Computed values

O-vacancy defect with NH added, near the a-HfO2/a-InGaZn4O7 heterointerface, 0.2 Å into the amorphous HfO2 from interface 1 / DFT-r2SCAN (remark: one site in one model; the passivant doesn't stay bonded at the defect; this method missed its lab check) / N-H bond length (charge state +3): 1.027 Å / harmonic N-H stretch wavenumber (charge state +3): 3314 cm-1 / anharmonic N-H stretch wavenumber (charge state +3): 3142 cm-1 / harmonic N-D stretch wavenumber (charge state +3): 2421 cm-1 / anharmonic N-D stretch wavenumber (charge state +3): 2329 cm-1
amorphous InGaZnO4 cooled from the melt at 270 K/ps, In atom (bonded to 5 O; 3.98 Å from the defect) at interstitial H (charge -1; as a hydroxyl; nearest metals Zn at 2.5 Å, In at 2.5 Å, In at 2.7 Å, Zn at 2.7 Å and Zn at 2.8 Å) / HSE06 on r2SCAN geometries (remark: such values missed their lab check, which had only other elements; a learned potential made the glass; the structure isn't a minimum in HSE06; it may ionize in a larger cell; metals trap two of the electrons, and in HSE06 such forms are almost never as stable as charge +1; includes a lasting rearrangement of the glass) / quadrupole coupling C_Q of ¹¹⁵In: -126 MHz